Crystal & Space group & System & Method & Result \\
\hline
GaHf$_{2}$TaO$_{8}$ & I-42m & - & r2SCAN meta-GGA & magnetic moment 0.00 Bohr magnetons per atom \\
Cu2Mn2S3 & Cmc21 & temperature: 300 & Boltzmann equation in PET-OMat, on a structure that the potential relaxed and DFT didn't & average κ$_{L}$ at 300 K (MLIP, BTE) 1.93 W m-1 K-1; BTE-calculated κ$_{latt}$ in the direction of easiest heat flow at 300 K (ML interatomic potential) 2.24 W m-1 K-1; LTC in the most thermally resistive direction at 300 K from the phonon Boltzmann equation with MLIP force constants 1.36 W m-1 K-1; lattice thermal conductivity anisotropy ratio κ$_{max}$/κ$_{min}$ at 300 K (BTE, machine-learned potential) 1.64; κ$_{L}$,avg (300 K, isotopically pure, BTE, MLIP) 1.93 W m-1 K-1; mean relative phonon linewidth at 300 K (BTE, machine-learning potential) 4.50 % \\
Ta$_{6}$W & Cmmm & - & r2SCAN meta-GGA & volume per atom 18.3 Å^3/atom \\
Ca$_{2}$AlO$_{4}$ & I4/mmm & - & r²SCAN, at 300 K with vibrations & r2SCAN volume at 300 K including vibrational effects 11.66 Å^3/atom \\
Mg$_{3}$Al$_{2}$Sb$_{4}$ & P-3m1 & - & HSE06 hybrid DFT & magnetic moment 0.00 Bohr magnetons per atom \\
Ga3Si6P3N16 & P1 & - & r²SCAN, at 300 K with vibrations & r2SCAN volume at 300 K including vibrational effects 10.81 Å^3/atom \\
LiNiPtSb & P4/nmm & - & PBEsol, from the Fermi surface & mean free-carrier plasma frequency ω$_{pl}$ 5.10 eV \\
CsCuO$_{2}$ & Cmcm & temperature: 300 & derived from AMSET without the carriers' screening of phonons (r²SCAN's bands fitted to HSE06's, with spin-orbit coupling), and from the phonons' Boltzmann equation (r²SCAN+U) & ZT_max (p-type, T = 600 K, κ$_{ph}$ scaled from 300 K) 0.050 \\
Ti$_{2}$WRe & Fm-3m & - & DFT (PBEsol) & magnetic moment 0.00 Bohr magnetons per atom \\
Mn$_{5}$Sn$_{7}$ & I4mm & - & r2SCAN meta-GGA & density ρ 7.20 g/cm^3; formation energy with respect to competing phases 79 meV atom⁻¹; energy of cohesion 3.21 eV per atom; electronic density of states at the Fermi level N(E$_{F}$) 0.50 per eV per atom \\
W$_{6}$MoTe$_{14}$ & P6$_{3}$/m & - & HSE06 hybrid DFT & formation energy -0.16 eV per atom \\
Ca2HfZrS6 & P21/c & - & r2SCAN meta-GGA & formation energy -2.04 eV per atom \\
YAgTe$_{2}$ & R3m & temperature: 900, bands: hse06, carriers: holes, doping: 19 & strained cells' stresses (r²SCAN) & longitudinal elastic constant supplied to AMSET 65 GPa \\
Ta$_{2}$N & P4$_{2}$/mnm & (310)-oriented surface & r2SCAN meta-GGA & surface formation energy 2.59 J/m2 \\
Ta$_{5}$SiSb$_{2}$ & I4/mcm & - & Meep, on r²SCAN+rVV10 & image contrast of the mask's dense lines 96.4 %; reticle-induced offset in best focus between two pitches 5.6 nm \\
KYMg$_{2}$Se$_{4}$ & P-3m1 & - & HSE06 hybrid DFT & calculated VBM–CBM gap 3.03 eV \\
YOsBeB & Pna2$_{1}$ & - & HSE06 hybrid DFT & calculated minimum direct band gap 0.40 eV \\
Ga2As2Te5 & P-3m1 & - & rev-vdW-DF2 & formation energy -0.14 eV per atom \\
AuCu$_{4}$Tb & #216 & - & r2SCAN meta-GGA & spectral bandwidth of optical hyperbolicity 0.00 eV; C* value in CIELAB colour space 11; lightness L* 76; CIE a* -10; b* -5; lowest of the three principal plasma energies 3.44 eV \\
Zn8Si18O41(BO3)2 & C2 & - & r²SCAN, of the electrons alone, at long wavelengths & Δn 0.031; refr. index 1.548 \\
CsTiMoO4(AsO4) & P3 & - & r2SCAN meta-GGA & volume per atom 17.8 Å^3/atom \\
Hf$_{4}$InGaC$_{2}$ & P-6m2 & - & DFT (PBEsol) & formation energy -0.79 eV per atom \\
HfSnS$_{3}$ & Pnma & (102)-oriented surface & r²SCAN+rVV10 & surface formation energy 0.31 J/m2 \\
Mg$_{3}$Te$_{2}$Se & Imm2 & - & HSE06 hybrid DFT & calculated VBM–CBM gap 3.02 eV \\